Simulation summary

formula; system; functional; remark; 0 K thermochemical limit for the reaction [eV]
gas-phase dissociative ionization e⁻ + In(NMe2)2 → In(NMe2) + NMe2⁺ + 2 e⁻; -; ωB97M-V//ωB97X-D3(BJ); "not checked against measurements; a ground state's spin is unsure; the ion is taken intact, though it has a lower isomer"; 9.41
electron-impact ion-pair formation from gas-phase RuF(CO)4 giving Ru(CO)4⁺ and F⁻; -; B2GP-PLYP-D3(BJ)//ωB97X-D3(BJ); not checked against measurements; 7.63
gas-phase dissociative electron attachment e⁻ + SbH2(OiPr) → SbH(OiPr) + H⁻; -; ωB97M-V//ωB97X-D3(BJ); not checked against measurements; 1.93
electron-attachment-induced ligand dissociation of gaseous TiF4(thf) into TiF4⁻ and THF; thf: tetrahydrofuran; PBE0-D3(BJ)//ωB97X-D3(BJ); not checked against measurements; -0.90
the gas-phase dissociative ionization e⁻ + AsOF2 → AsOF + F⁺ + 2 e⁻; -; ωB97M-V//ωB97X-D3(BJ); not checked against measurements; 19.86
the gas-phase dissociative ionization e⁻ + MoF5(SMe) → MoF5 + SMe⁺ + 2 e⁻; -; B2GP-PLYP-D3(BJ)//ωB97X-D3(BJ); not checked against measurements; 10.75
the gas-phase dissociative electron attachment e⁻ + TeMeCl → TeCl⁻ + CH3; -; PBE0-D3(BJ)//ωB97X-D3(BJ); not checked against measurements; -0.04
the gas-phase dissociative ionization e⁻ + MoCp(NH2) → MoCp + NH2⁺ + 2 e⁻; -; CCSD(T)//ωB97X-D3(BJ); not checked against measurements; 15.51
gas-phase DEA reaction TeO(OH)2 + e⁻ → Te(OH)2⁻ + O; -; PBE0-D3(BJ)//ωB97X-D3(BJ); not checked against measurements; 3.01
electron-induced loss of a singly charged chlorine cation from gas-phase ZrCl2 leaving neutral ZrCl and 2 free electrons; -; PBE0-D3(BJ)//ωB97X-D3(BJ); "not checked against measurements; a ground state's spin is unsure"; 18.24
gas-phase dissociative electron attachment e⁻ + Ta(NtBu)(NH2)3 → Ta(NH2)3 + NtBu⁻; -; PBE0-D3(BJ)//ωB97X-D3(BJ); not checked against measurements; 5.90
gas-phase dissociative electron attachment e⁻ + AsH2(NHMe) → AsH(NHMe) + H⁻; -; B2GP-PLYP-D3(BJ)//ωB97X-D3(BJ); not checked against measurements; 2.29
the gas-phase ion-pair formation e⁻ + RuMeCl2 → RuCl2⁻ + CH3⁺ + e⁻; -; B2GP-PLYP-D3(BJ)//ωB97X-D3(BJ); not checked against measurements; 8.99
gas-phase dissociative ionization e⁻ + Mo(Me-amd) → Mo⁺ + Me-amd + 2 e⁻; Me-amd: N,N'-dimethylacetamidinato; B2GP-PLYP-D3(BJ)//ωB97X-D3(BJ); not checked against measurements; 9.87
dissociative electron capture by gaseous IrClBr3 to give IrBr3 + Cl⁻; -; r2SCAN-D4//ωB97X-D3(BJ); "not checked against measurements; a ground state's spin is unsure"; -1.10
dissociative electron capture by gaseous SnF3I to give SnF2I + F⁻; -; ωB97M-V//ωB97X-D3(BJ); not checked against measurements; 1.18
gas-phase DEA reaction PtCl2(CO)2 + e⁻ → PtCl(CO)2⁻ + Cl; -; r2SCAN-D4//ωB97X-D3(BJ); not checked against measurements; 0.23
the gas-phase dissociative electron attachment e⁻ + nPrCOOH → CH3CH2CH2CO + OH⁻; parent molecule: butyric acid; PBE0-D3(BJ)//ωB97X-D3(BJ); not checked against measurements; 3.02
gas-phase DEA reaction TeO2Cl + e⁻ → TeOCl⁻ + O; -; ωB97M-V//ωB97X-D3(BJ); "not checked against measurements; a ground state's spin is unsure"; 0.06
gas-phase dissociative ionization e⁻ + SnMe3(CH2Ph) → SnMe3 + CH2Ph⁺ + 2 e⁻; -; B2GP-PLYP-D3(BJ)//ωB97X-D3(BJ); not checked against measurements; 9.69
the gas-phase dissociative ionization e⁻ + CHClI → CClI + H⁺ + 2 e⁻; -; r2SCAN-D4//ωB97X-D3(BJ); not checked against measurements; 17.45
the gas-phase dissociative ionization e⁻ + AsH2(OSiMe3) → AsH(OSiMe3)⁺ + H + 2 e⁻; -; r2SCAN-D4//ωB97X-D3(BJ); not checked against measurements; 10.54
the gas-phase dissociative ionization e⁻ + Mo(EtCp)H2 → MoH2⁺ (rearranged) + EtCp + 2 e⁻; -; ωB97M-V//ωB97X-D3(BJ); not checked against measurements; 10.49
gas-phase ion-pair formation e⁻ + TaEtCl3 → TaEtCl2⁺ (rearranged) + Cl⁻ + e⁻; -; PBE0-D3(BJ)//ωB97X-D3(BJ); not checked against measurements; 7.74
gas-phase dissociative ionization e⁻ + Si2H5(NiPr2) → SiH3SiHN(CH(CH3)2)2 + H⁺ + 2 e⁻; parent molecule: (diisopropylamino)disilane; PBE0-D3(BJ)//ωB97X-D3(BJ); not checked against measurements; 17.05
gas-phase dissociative ionization e⁻ + MoCp2H → MoCpH + Cp⁺ + 2 e⁻; -; PBE0-D3(BJ)//ωB97X-D3(BJ); "not checked against measurements; a ground state's spin is unsure"; 13.14
gas-phase ion-pair formation e⁻ + GeMeBr2 → GeMeBr⁺ + Br⁻ + e⁻; -; ωB97M-V//ωB97X-D3(BJ); not checked against measurements; 7.37
gas-phase ion-pair formation e⁻ + EtOH → CH2OH⁺ + CH3⁻ + e⁻; parent molecule: ethanol; r2SCAN-D4//ωB97X-D3(BJ); not checked against measurements; 11.19
electron-impact ion-pair formation from gas-phase WO2Br2 giving WO2Br⁺ and Br⁻; -; PBE0-D3(BJ)//ωB97X-D3(BJ); not checked against measurements; 10.05
dissociative electron capture by gaseous SnH2Cl to give SnH2 + Cl⁻; -; CCSD(T)//ωB97X-D3(BJ); not checked against measurements; -0.75
electron-induced loss of a singly charged iodine cation from gas-phase SiI3 leaving neutral SiI2 and 2 free electrons; -; r2SCAN-D4//ωB97X-D3(BJ); not checked against measurements; 12.19
gas-phase dissociative ionization e⁻ + Zn(OH)(dmap) → Zn(OH)⁺ + dmap + 2 e⁻; dmap: 1-dimethylamino-2-propoxo; ωB97M-V//ωB97X-D3(BJ); not checked against measurements; 12.88